{"formula": "pristine Ir(111)", "case": "ordered monolayer of the sulfonic acid C6H6O3S (R-SO3H → RSO3* + ½ H2, R = phenyl), 4.49 molecules per nm², 2 per cell", "xc": "optB88-vdW on rev-vdW-DF2 geometries", "remark": "not checked against measurements; noisy by about 0.05 eV", "work function of the uncoated surface [eV]": 5.77}